Simulation summary

Q: What does r²SCAN give for Br(i) migration in wurtzite beryllium monoxide (path: the lowest for long-range travel within one plane, charge +1) (remark: a rival form or path lies close; not checked against measurements)?
A: The lowest eigenvalue of the saddle-point elastic dipole tensor relative to the orientation-averaged ground state (positive for lattice expansion) is -7.8 eV, the intermediate principal value of the saddle-point elastic dipole tensor relative to the orientation-averaged ground state (positive = expansive) is 0.3 eV and the highest principal value of the activation elastic dipole tensor (saddle point minus orientation-averaged ground state, positive for expansion) is 4.7 eV.

Task: estimate the r²SCAN result for He migration by the interstitial mechanism in rock-salt TaC (Fm-3m) (path: the lowest for long-range travel) (remark: not checked against measurements).
Answer: lowest eigenvalue of the saddle-point elastic dipole tensor relative to the orientation-averaged ground state (positive for lattice expansion) -10.8 eV, intermediate principal value of the saddle-point elastic dipole tensor relative to the orientation-averaged ground state (positive = expansive) 9.3 eV and highest principal value of the activation elastic dipole tensor (saddle point minus orientation-averaged ground state, positive for expansion) 13.9 eV

Q: What does RPBE give for nickel-vacancy-assisted migration of nickel-site niobium in fcc nickel (path: the lowest for long-range travel) (remark: this method missed its lab check)?
A: The lowest eigenvalue of the saddle-point elastic dipole tensor relative to the orientation-averaged ground state (positive for lattice expansion) is -2.0 eV, the intermediate principal value of the saddle-point elastic dipole tensor relative to the orientation-averaged ground state (positive = expansive) is 1.2 eV and the highest principal value of the activation elastic dipole tensor (saddle point minus orientation-averaged ground state, positive for expansion) is 8.1 eV.

Task: estimate the r²SCAN result for Hf(i) migration in anatase titanium(IV) oxide (#141) (path: the lowest for long-range travel, charge +4) (remark: not checked against measurements).
Answer: lowest eigenvalue of the saddle-point elastic dipole tensor relative to the orientation-averaged ground state (positive for lattice expansion) -13.2 eV, intermediate principal value of the saddle-point elastic dipole tensor relative to the orientation-averaged ground state (positive = expansive) -2.4 eV and highest principal value of the activation elastic dipole tensor (saddle point minus orientation-averaged ground state, positive for expansion) 5.8 eV

Q: What does HSE give for Ar(i) migration in cuprite red copper oxide (path: the lowest for long-range travel, charge 0) (remark: an unconfirmed saddle; depends on the cell's size; not checked against measurements)?
A: The lowest eigenvalue of the saddle-point elastic dipole tensor relative to the orientation-averaged ground state (positive for lattice expansion) is -11.6 eV, the intermediate principal value of the saddle-point elastic dipole tensor relative to the orientation-averaged ground state (positive = expansive) is -11.6 eV and the highest principal value of the activation elastic dipole tensor (saddle point minus orientation-averaged ground state, positive for expansion) is -4.8 eV.

Q: What does HSE give for Au(i) migration in rutile tin(IV) oxide (#136) (path: the lowest for long-range travel along one line, charge +3) (remark: not checked against measurements)?
A: The lowest eigenvalue of the saddle-point elastic dipole tensor relative to the orientation-averaged ground state (positive for lattice expansion) is -3.1 eV, the intermediate principal value of the saddle-point elastic dipole tensor relative to the orientation-averaged ground state (positive = expansive) is 1.1 eV and the highest principal value of the activation elastic dipole tensor (saddle point minus orientation-averaged ground state, positive for expansion) is 1.1 eV.

Task: estimate the HSE result for Zr(i) migration in 3C-carborundum (#216) (path: the lowest for long-range travel, charge +2) (remark: a change of spin could lower the barrier; a rival form or path lies close; not checked against measurements).
Answer: lowest eigenvalue of the saddle-point elastic dipole tensor relative to the orientation-averaged ground state (positive for lattice expansion) -3.6 eV, intermediate principal value of the saddle-point elastic dipole tensor relative to the orientation-averaged ground state (positive = expansive) 0.9 eV and highest principal value of the activation elastic dipole tensor (saddle point minus orientation-averaged ground state, positive for expansion) 13.7 eV

Q: What does DD-r2SCAN give for oxygen-vacancy-assisted migration of oxygen-site fluorine in zircon (ZrSiO4) (path: the lowest for long-range travel, charge +1) (remark: a rival form or path lies close; not checked against measurements)?
A: The lowest eigenvalue of the saddle-point elastic dipole tensor relative to the orientation-averaged ground state (positive for lattice expansion) is -5.7 eV, the intermediate principal value of the saddle-point elastic dipole tensor relative to the orientation-averaged ground state (positive = expansive) is 0.5 eV and the highest principal value of the activation elastic dipole tensor (saddle point minus orientation-averaged ground state, positive for expansion) is 9.7 eV.

Q: What does r²SCAN give for Au(i) migration in tetragonal hafnium(IV) silicate (#141) (path: the lowest for long-range travel along one line, charge +1) (remark: not checked against measurements)?
A: The lowest eigenvalue of the saddle-point elastic dipole tensor relative to the orientation-averaged ground state (positive for lattice expansion) is -2.4 eV, the intermediate principal value of the saddle-point elastic dipole tensor relative to the orientation-averaged ground state (positive = expansive) is -1.5 eV and the highest principal value of the activation elastic dipole tensor (saddle point minus orientation-averaged ground state, positive for expansion) is 2.6 eV.

Q: What does r²SCAN give for Sn(i) migration in rutile germanium(IV) oxide (#136) (path: the lowest for long-range travel along one line, charge +4) (remark: not checked against measurements)?
A: The lowest eigenvalue of the saddle-point elastic dipole tensor relative to the orientation-averaged ground state (positive for lattice expansion) is -12.2 eV, the intermediate principal value of the saddle-point elastic dipole tensor relative to the orientation-averaged ground state (positive = expansive) is -5.8 eV and the highest principal value of the activation elastic dipole tensor (saddle point minus orientation-averaged ground state, positive for expansion) is 13.8 eV.

Q: What does r²SCAN give for interstitial vanadium diffusion in cubic yttrium sesquioxide (#206) (path: the lowest for long-range travel, charge +2) (remark: the supercell may bias an open shell's anisotropy; not checked against measurements)?
A: The lowest eigenvalue of the saddle-point elastic dipole tensor relative to the orientation-averaged ground state (positive for lattice expansion) is -3.4 eV, the intermediate principal value of the saddle-point elastic dipole tensor relative to the orientation-averaged ground state (positive = expansive) is 6.9 eV and the highest principal value of the activation elastic dipole tensor (saddle point minus orientation-averaged ground state, positive for expansion) is 10.5 eV.

Q: What does r²SCAN give for calcium-vacancy-assisted migration of calcium-site tin in cubic calcium difluoride (path: the lowest for long-range travel, charge 0) (remark: a rival form or path lies close; not checked against measurements)?
A: The lowest eigenvalue of the saddle-point elastic dipole tensor relative to the orientation-averaged ground state (positive for lattice expansion) is 0.7 eV, the intermediate principal value of the saddle-point elastic dipole tensor relative to the orientation-averaged ground state (positive = expansive) is 9.9 eV and the highest principal value of the activation elastic dipole tensor (saddle point minus orientation-averaged ground state, positive for expansion) is 16.7 eV.

Q: What does r²SCAN give for Zn(i) migration in zinc-blende gallium monoarsenide (#216) (path: the lowest for long-range travel, charge 0) (remark: a rival form or path lies close; this method missed its lab check)?
A: The lowest eigenvalue of the saddle-point elastic dipole tensor relative to the orientation-averaged ground state (positive for lattice expansion) is -1.8 eV, the intermediate principal value of the saddle-point elastic dipole tensor relative to the orientation-averaged ground state (positive = expansive) is -0.6 eV and the highest principal value of the activation elastic dipole tensor (saddle point minus orientation-averaged ground state, positive for expansion) is 3.3 eV.

Q: What does HSE give for Ca(i) migration in zinc-blende gallium monophosphide (path: the lowest for long-range travel, charge +2) (remark: not checked against measurements)?
A: The lowest eigenvalue of the saddle-point elastic dipole tensor relative to the orientation-averaged ground state (positive for lattice expansion) is -7.1 eV, the intermediate principal value of the saddle-point elastic dipole tensor relative to the orientation-averaged ground state (positive = expansive) is 8.8 eV and the highest principal value of the activation elastic dipole tensor (saddle point minus orientation-averaged ground state, positive for expansion) is 8.8 eV.

Task: estimate the HSE result for Ca(i) migration in orthorhombic disilicon dinitride oxide (#36) (path: the lowest for long-range travel along one line, charge +2) (remark: not checked against measurements).
Answer: lowest eigenvalue of the saddle-point elastic dipole tensor relative to the orientation-averaged ground state (positive for lattice expansion) -3.0 eV, intermediate principal value of the saddle-point elastic dipole tensor relative to the orientation-averaged ground state (positive = expansive) -0.7 eV and highest principal value of the activation elastic dipole tensor (saddle point minus orientation-averaged ground state, positive for expansion) 10.1 eV

Task: estimate the GGA-PBEsol result for zirconium-vacancy-assisted migration of zirconium-site tin in B1 zirconium(III) nitride (path: the lowest for long-range travel) (remark: a rival form or path lies close; not checked against measurements).
Answer: lowest eigenvalue of the saddle-point elastic dipole tensor relative to the orientation-averaged ground state (positive for lattice expansion) 9.4 eV, intermediate principal value of the saddle-point elastic dipole tensor relative to the orientation-averaged ground state (positive = expansive) 13.0 eV and highest principal value of the activation elastic dipole tensor (saddle point minus orientation-averaged ground state, positive for expansion) 29.0 eV

Q: What does GGA-PBEsol give for Pt(i) migration in cubic zinc monosulfide (path: the lowest for long-range travel, charge 0) (remark: not checked against measurements)?
A: The lowest eigenvalue of the saddle-point elastic dipole tensor relative to the orientation-averaged ground state (positive for lattice expansion) is -5.6 eV, the intermediate principal value of the saddle-point elastic dipole tensor relative to the orientation-averaged ground state (positive = expansive) is -2.1 eV and the highest principal value of the activation elastic dipole tensor (saddle point minus orientation-averaged ground state, positive for expansion) is 3.2 eV.

Task: estimate the HSE result for P(i) migration in c-boron monoarsenide (path: the lowest for long-range travel, charge +1) (remark: a rival form or path lies close; not checked against measurements).
Answer: lowest eigenvalue of the saddle-point elastic dipole tensor relative to the orientation-averaged ground state (positive for lattice expansion) -14.9 eV, intermediate principal value of the saddle-point elastic dipole tensor relative to the orientation-averaged ground state (positive = expansive) -8.1 eV and highest principal value of the activation elastic dipole tensor (saddle point minus orientation-averaged ground state, positive for expansion) 9.2 eV

Q: What does DD-r2SCAN give for Cl migration by the vacancy mechanism in theta-Al2O3 (C2/m) (path: the lowest for long-range travel along one line, on O's site, paired with a vacancy of O, charge +1) (remark: a rival form or path lies close; not checked against measurements)?
A: The lowest eigenvalue of the saddle-point elastic dipole tensor relative to the orientation-averaged ground state (positive for lattice expansion) is -10.5 eV, the intermediate principal value of the saddle-point elastic dipole tensor relative to the orientation-averaged ground state (positive = expansive) is 8.1 eV and the highest principal value of the activation elastic dipole tensor (saddle point minus orientation-averaged ground state, positive for expansion) is 13.2 eV.

Q: What does HSE give for carbon-vacancy-assisted migration of carbon-site indium in cubic carbon (#227) (path: the lowest for long-range travel, charge -2) (remark: depends on the cell's size; the same calculation in r2SCAN missed its lab check)?
A: The lowest eigenvalue of the saddle-point elastic dipole tensor relative to the orientation-averaged ground state (positive for lattice expansion) is -24.3 eV, the intermediate principal value of the saddle-point elastic dipole tensor relative to the orientation-averaged ground state (positive = expansive) is 24.3 eV and the highest principal value of the activation elastic dipole tensor (saddle point minus orientation-averaged ground state, positive for expansion) is 52.3 eV.

Task: estimate the r²SCAN result for Fe(i) migration in m-zirconium(IV) oxide (path: the lowest for long-range travel along one line, charge +3) (remark: a change of spin could lower the barrier; a rival form or path lies close; the supercell may bias an open shell's anisotropy; not checked against measurements).
Answer: lowest eigenvalue of the saddle-point elastic dipole tensor relative to the orientation-averaged ground state (positive for lattice expansion) 0.4 eV, intermediate principal value of the saddle-point elastic dipole tensor relative to the orientation-averaged ground state (positive = expansive) 7.5 eV and highest principal value of the activation elastic dipole tensor (saddle point minus orientation-averaged ground state, positive for expansion) 19.4 eV